Computed values

Crystal, Space group, Functional, DOS within ~0.4 eV of E_F [states/eV per atom]
Hf5TaRu6, Immm, SCAN+rVV10, 0.457